Computed values

Formula; Symmetry; Case; Functional; Remark; Result
ZrRuCoGe; #131; -; PBEsol+DMFT; -; "max. long-lived d moment (PM state) 0.628 μ_B; maximum equal-time d-shell moment 1.482 μ_B; quasiparticle mass renormalization 2.015"
cubic SrVO3; #221; -; PBEsol+DMFT; -; "max. long-lived d moment (PM state) 0.400 μ_B; maximum equal-time d-shell moment 1.577 μ_B; quasiparticle mass renormalization 1.640"
WNi7; #187; +3% strain applied along the [1-100] axis; PBEsol+DMFT; -; "max. long-lived d moment (PM state) 0.314 μ_B; maximum equal-time d-shell moment 1.049 μ_B; quasiparticle mass renormalization 1.676"
MoZr2Se3Te3; #156; -; PBEsol+DMFT; -; "max. long-lived d moment (PM state) 0.371 μ_B; maximum equal-time d-shell moment 1.926 μ_B; quasiparticle mass renormalization 1.188"
Ti2Cl3Br3; #38; -; PBEsol+DMFT; -; "max. long-lived d moment (PM state) 0.519 μ_B; maximum equal-time d-shell moment 1.428 μ_B; quasiparticle mass renormalization 1.592"
HfCr4Ga3; P4/mmm; -; PBEsol+DMFT; -; "max. long-lived d moment (PM state) 2.901 μ_B; maximum equal-time d-shell moment 3.318 μ_B"
MnCoZn4; #71; in the MnRuZn4 lattice; PBEsol+DMFT; -; "max. long-lived d moment (PM state) 3.245 μ_B; maximum equal-time d-shell moment 3.411 μ_B"
PdNi6Sn4; P3m1; -; PBEsol+DMFT; -; "max. long-lived d moment (PM state) 0.143 μ_B; maximum equal-time d-shell moment 0.993 μ_B; quasiparticle mass renormalization 1.417"
CoMnF6; #148; -; PBEsol+DMFT; -; "max. long-lived d moment (PM state) 2.966 μ_B; maximum equal-time d-shell moment 3.080 μ_B"
Co2Ni9As; #123; -; PBEsol+DMFT; -; "max. long-lived d moment (PM state) 1.381 μ_B; maximum equal-time d-shell moment 1.784 μ_B; quasiparticle mass renormalization 2.780"
Y3CoInS7; #173; -; PBEsol+DMFT; doubtful: the run may have ended in a false, metastable or unconverged electronic or spin state; "max. long-lived d moment (PM state) 1.031 μ_B; maximum equal-time d-shell moment 1.558 μ_B; quasiparticle mass renormalization 2.590"
CoIr3Ge2; P-6m2; at 6 GPa; PBEsol+DMFT; -; "max. long-lived d moment (PM state) 0.229 μ_B; maximum equal-time d-shell moment 1.426 μ_B; quasiparticle mass renormalization 1.205"
FeCoAs; P-62m; -; PBEsol+DMFT; -; "max. long-lived d moment (PM state) 1.606 μ_B; maximum equal-time d-shell moment 2.211 μ_B; quasiparticle mass renormalization 2.949"
LiZnFeO3; #5; -; PBEsol+DMFT; -; "max. long-lived d moment (PM state) 4.711 μ_B; maximum equal-time d-shell moment 4.737 μ_B"
Al3NbMo4; #123; -; PBEsol+DMFT; -; "max. long-lived d moment (PM state) 0.108 μ_B; maximum equal-time d-shell moment 1.765 μ_B; quasiparticle mass renormalization 1.128"
MnAuIn; I4mm; -; PBEsol+DMFT; -; "max. long-lived d moment (PM state) 3.562 μ_B; maximum equal-time d-shell moment 3.692 μ_B"